Simulation summary

Q: What does r2SCAN+rVV10 give for CaPdBi (F-43m)?
A: The per-atom electron population of the occupied Pd(4d) states is 9.5, the Pd 4d-band center vs. EF (occupied states) is -2.68 eV, the per-atom electron population of the occupied Bi(6s) states is 1.8, the Bi 6s-band center vs. EF (occupied states) is -10.70 eV, the per-atom electron population of the occupied Bi(6p) states is 4.0 and the Bi 6p-band center vs. EF (occupied states) is -2.17 eV.

Q: What does DFT (r2SCAN) give for ZrNiPdGa (F-43m)?
A: The per-atom electron population of the occupied Ga(4s) states is 1.2, the Ga 4s-band center vs. EF (occupied states) is -7.22 eV, the per-atom electron population of the occupied Ga(4p) states is 2.6 and the Ga 4p-band center vs. EF (occupied states) is -3.25 eV.

Task: estimate the r2SCAN+U result for Mn2Pd3O8 (C2/m).
Answer: per-atom electron population of the occupied Mn(3d) states 5.1, manganese 3d band centre (filled states only, valence band top at zero) -2.41 eV, per-atom electron population of the occupied Pd(4d) states 7.9, palladium 4d band centre (filled states only, valence band top at zero) -4.17 eV, per-atom electron population of the occupied O(2p) states 4.9 and oxygen 2p band centre (filled states only, valence band top at zero) -3.78 eV

Q: What does r2SCAN+rVV10 give for Cs2Rb3NpS6 (C2/m)?
A: The per-atom electron population of the occupied Cs(5p) states is 6.0, the cesium 5p band centre (filled states only, valence band top at zero) is -7.68 eV, the per-atom electron population of the occupied Rb(4p) states is 6.0, the rubidium 4p band centre (filled states only, valence band top at zero) is -10.54 eV, the per-atom electron population of the occupied Np(6d) states is 3.0 and the per-atom electron population of the occupied Np(5f) states is 3.9.

Task: estimate the DFT (r2SCAN) result for Ni9SnSi2 (P4/mmm).
Answer: per-atom electron population of the occupied Si(3p) states 3.0 and Si 3p-band center vs. EF (occupied states) -5.09 eV

Q: What does r2SCAN+rVV10 give for Ag2NiV2Te6 (P-1)?
A: The per-atom electron population of the occupied Ag(4d) states is 9.9, the Ag 4d-band center vs. EF (occupied states) is -4.30 eV, the per-atom electron population of the occupied Ni(3d) states is 8.8, the Ni 3d-band center vs. EF (occupied states) is -2.48 eV, the per-atom electron population of the occupied V(3d) states is 3.9 and the V 3d-band center vs. EF (occupied states) is -1.40 eV.

Q: What does r2SCAN+U give for CuPtGaO4 (Imma)?
A: The per-atom electron population of the occupied Cu(3d) states is 9.8, the copper 3d band centre (filled states only, valence band top at zero) is -0.87 eV, the per-atom electron population of the occupied Pt(5d) states is 7.7, the platinum 5d band centre (filled states only, valence band top at zero) is -4.37 eV, the per-atom electron population of the occupied Ga(4s) states is 0.5 and the gallium 4s band centre (filled states only, valence band top at zero) is -6.91 eV.

Q: What does DFT (r2SCAN) give for ScMgB (R-3m)?
A: The per-atom electron population of the occupied Sc(3d) states is 1.9, the Sc 3d-band center vs. EF (occupied states) is -1.66 eV, the per-atom electron population of the occupied B(2p) states is 2.6 and the B 2p-band center vs. EF (occupied states) is -3.87 eV.

Task: estimate the r2SCAN+U result for BaNi(SO4)2 (C2/m).
Answer: per-atom electron population of the occupied O(2p) states 5.0 and oxygen 2p band centre (filled states only, valence band top at zero) -3.11 eV

Task: estimate the DFT (r2SCAN) result for Sc5In (Cm).
Answer: per-atom electron population of the occupied Sc(3d) states 1.8, Sc 3d-band center vs. EF (occupied states) -0.87 eV, per-atom electron population of the occupied In(5s) states 1.3, In 5s-band center vs. EF (occupied states) -5.65 eV, per-atom electron population of the occupied In(5p) states 2.7 and In 5p-band center vs. EF (occupied states) -2.06 eV

Q: What does DFT (r2SCAN) give for Ca2GaGe2 (P4/mbm)?
A: The per-atom electron population of the occupied Ga(4s) states is 1.3, the Ga 4s-band center vs. EF (occupied states) is -6.11 eV, the per-atom electron population of the occupied Ga(4p) states is 2.4, the Ga 4p-band center vs. EF (occupied states) is -2.72 eV, the per-atom electron population of the occupied Ge(4s) states is 1.5 and the Ge 4s-band center vs. EF (occupied states) is -8.38 eV.

Q: What does DFT (r2SCAN) give for Ca4InGa (C2/c)?
A: The per-atom electron population of the occupied Ga(4p) states is 3.2 and the Ga 4p-band center vs. EF (occupied states) is -1.26 eV.

Task: estimate the DFT (r2SCAN) result for Ti5Fe4Ir (P4/mmm).
Answer: per-atom electron population of the occupied Ti(3d) states 2.9, Ti 3d-band center vs. EF (occupied states) -2.18 eV, per-atom electron population of the occupied Fe(3d) states 6.9, Fe 3d-band center vs. EF (occupied states) -2.07 eV, per-atom electron population of the occupied Ir(5d) states 8.0 and Ir 5d-band center vs. EF (occupied states) -3.86 eV

Task: estimate the r2SCAN+U result for Ra2La4CuPtO10 (Cmmm).
Answer: per-atom electron population of the occupied La(5d) states 1.2, lanthanum 5d band centre (filled states only, valence band top at zero) -3.05 eV, per-atom electron population of the occupied La(4f) states 0.2, lanthanum 4f band centre (filled states only, valence band top at zero) -2.13 eV, per-atom electron population of the occupied Cu(3d) states 9.2 and copper 3d band centre (filled states only, valence band top at zero) -4.29 eV

Q: What does r2SCAN+U give for BiCu2O3 (C2/m)?
A: The per-atom electron population of the occupied Bi(6s) states is 1.8, the Bi 6s-band center vs. EF (occupied states) is -9.39 eV, the per-atom electron population of the occupied Bi(6p) states is 1.4, the Bi 6p-band center vs. EF (occupied states) is -4.74 eV, the per-atom electron population of the occupied Cu(3d) states is 9.5 and the Cu 3d-band center vs. EF (occupied states) is -3.60 eV.

Task: estimate the DFT (r2SCAN) result for MnIr4CuGa2 (P4/mmm).
Answer: per-atom electron population of the occupied Ga(4s) states 1.2, Ga 4s-band center vs. EF (occupied states) -7.91 eV, per-atom electron population of the occupied Ga(4p) states 2.4 and Ga 4p-band center vs. EF (occupied states) -4.66 eV